Formula, Space group, Theory, Drude plasma frequency [eV], rms electron group velocity at E_F [×10⁵ m/s], λ × ρ_0 [×10⁻¹⁶ Ω m²], Minimum plasma energy ħω_p [eV], Maximum plasma energy ħω_p [eV], Resistivity scaling figure of merit ρλ for the best axis [×10⁻¹⁶ Ω m²]
TiPd2Pt, Cmcm, r2SCAN meta-GGA, 2.69, 3.68, 31.3, 2.38, 3.01, 19.5